Simulation summary

r2SCAN+D4 predicts that sulfur-site nitrogen in rhombohedral LuLiS2 (R-3m) (1 in 14) has a substitutional energy of 3.65 eV.
MACE-MPA-0+D3(BJ) (machine-learned potential) predicts that monoclinic ordered Al0.375Ga0.625As0.875Sb0.125 (Pm) has a S-wave velocity of the polycrystalline material of 2.650 km s⁻¹ and a θD from the mean sound velocity of 307.7 K.
r2SCAN gives the neutral copper vacancy in orthorhombic CuPt3Ca3 (Cmcm) (42-atom cell, from the pure elements) a ΔEf of 0.93 eV.
HSE06 gives the (110) cubic TiNaCs2Br6 surface (Fm-3m) (11.5 Å film) a VBM depth below vacuum of 6.08 eV.
LDA gives cubic ordered Zr0.75Ti0.25NiGe (P-43m) an enthalpy of mixing ΔH_mix from the F-43m end members TiNiGe and ZrNiGe of 14.22 meV atom⁻¹.
PBEsol predicts that cubic PtN2 (Pa-3) has a me* of 0.70 m_0.
PBEsol predicts that the (11-20) 3R-CaGe2 surface (R-3m) (7.9 Å film) has a γ_surf of 1.00 J m⁻².
GFN1-xTB (tight binding) predicts that Nb2W2Se7Te (P1) has a DOS within ~0.4 eV of EF of 0.629 states/eV per atom.
PBEsol predicts that hexagonal CuBaAs (P-6m2) has a DOS within ~0.4 eV of EF of 0.390 states/eV per atom, a GH of 37.40 GPa, a VRH Young's modulus of 92.75 GPa, a single-crystal elastic constant C11 of 123.8 GPa, a single-crystal elastic constant C12 of 39.78 GPa and a single-crystal elastic constant C13 of 28.17 GPa.
r2SCAN+rVV10 gives a neutral Sn vacancy (site 1 of 2) in Pb2Sn3HgTe6 (P-1) (36-atom cell) a DOS within ~0.4 eV of EF of 0.338 states/eV per atom.
MS-PBEl gives trigonal Al2YbSi2 (P-3m1) (remark: doubtful: it includes the strain energy of another functional's geometry) an E_form of -0.31 eV/atom.
PBEsol gives the (010) surface of HfTa5Mn6 (Cmmm) (19.4 Å film) a DOS within ~0.2 eV of EF of 0.631 states/eV per atom, a spin polarization P close to the Fermi level of -10.23 % and a largest local magnetic moment (spin contribution) of 1.521 μ_B.
rVV10 predicts that a two-dimensional structure of monoclinic BiAlSe (P2_1/m) (1 layer) has a calculated band gap of 0.98 eV.
HSE06 predicts that the neutral oxygen vacancy (site 4 of 4) in monoclinic Ta2ZrMgO8 (P2) (24-atom cell) has a calculated widest gap in the density of states around EF of 3.239 eV and a calculated E_LUMO − E_HOMO of 2.020 eV.
rev-vdW-DF2 predicts that a (0001) film of Cu2Sn3 (about 8 Å thick, with Au for the outermost Cu) has a calculated band gap of 0.00 eV.
mTASK gives the neutral vanadium vacancy in orthorhombic Al4VO7 (Cmcm) (48-atom cell) a total spin moment ms of the cell of 7 μ_B and a largest local magnetic moment (spin contribution) of 2.448 μ_B.
PET-OMAD-S (machine-learned potential) predicts that the neutral niobium vacancy in tetragonal SnNb2 (I4/mmm) (27-atom cell, Nb-rich) has a ΔEf of 1.78 eV.
PBEsol gives monoclinic HgPb3Sn2Se6 (C2/m) a mean atomic volume of 26.8 Å^3/atom.
HSE06 predicts that zinc-site silver in tetragonal ZnBa2 (I4/mmm) (1 in 9) has a DOS within ~0.4 eV of EF of 0.856 states/eV per atom.
HSE06 gives the (100) monoclinic ordered In2S1.5Se1.5 surface (C2) (14.7 Å film) an EA of 5.20 eV.
PBEsol gives Sc4CdGa11 (Ama2) (far pair) a DOS within ~0.4 eV of EF of 0.345 states/eV per atom and an energy change ΔE on forming the pair from isolated defects of 0.039 eV.
r2SCAN gives Fr3Y2LuS6 (C2/m) an E_form of -2.10 eV/atom.
r2SCAN gives the (100) tetragonal ordered Mg0.2Hg0.8S0.2Te0.8 surface (I-4m2) (6.8 Å film) an EA of 4.35 eV.
r2SCAN gives a neutral N interstitial in TaFe4Zn (F-43m) (24-atom cell) a maximum displacement of a host atom from its unrelaxed position of 0.367 Å.
HSE06 gives the (11-20) rhombohedral ordered Ga0.6Al0.4P0.6Sb0.4 surface (R3m) (6.1 Å film) (remark: doubtful: it includes the strain energy of another functional's geometry) a γ_surf of 0.66 J m⁻².
TASK predicts that a sheet of SnTeS4 (Pmn21) (2 layers) (remark: doubtful) has a me* of 0.33 m_0.
optB88-vdW predicts that the neutral iridium vacancy (site 2 of 3) in orthorhombic CuIr3La4 (Pmm2) (32-atom cell, from the pure elements) (remark: doubtful: it includes the strain energy of another functional's geometry) has a ΔEf of 1.02 eV.
HSE06 gives scandium-site hafnium in CrB-type ScSi (Cmcm) (1 in 14) (remark: doubtful: it includes the strain energy of another functional's geometry) a substitutional energy of 0.10 eV.
r2SCAN predicts that a (10-10)-oriented film of Sn2InPd2Au (about 12 Å thick (on the ordered crystal's own axes), with Pb for the outermost Sn) (remark: doubtful: the cells may differ in a second way, such as a distortion that only some of them made, so their differences needn't come from the stated change) has a DOS within ~0.2 eV of EF of 0.329 states/eV per atom.
r2SCAN gives monoclinic NbTiZrN3 (C2/c) a lattice parameter along the a axis of 5.397 Å, a b-axis lattice constant of 9.421 Å and a cell length c of 5.395 Å.
MACE-MPA-0 (machine-learned potential) predicts that oxygen-site hydrogen (1-fold site) in triclinic Sn3PO4F3 (P1) (1 in 12) has a substitutional energy of 3.19 eV.
HISS gives the (110) surface of La2O (P4/mmm) (5.1 Å film) a calculated band gap of 0.00 eV.